compound	system	functional	remark	result
Sb atom dissolved interstitially in amorphous Si<sub>3</sub>N<sub>4</sub>	charge 0, mean over cells	r2SCAN meta-GGA	a learned potential made the glass; charge or spin leaves the guest in some cells; the guest binds to a flaw of the glass in some cells	Q<sub>Bader</sub>(Sb) at the initial minimum of the migration path 0.71 e
interstitial Sb atom in phosphosilicate glass with P/Si ratio 1/8	charge +2, mean over cells' lowest sites	r2SCAN meta-GGA	the glass is a bond-switching model	net Bader charge of Sb 1.50 e; spin moment of the whole cell (N↑ − N↓) 1 μ_B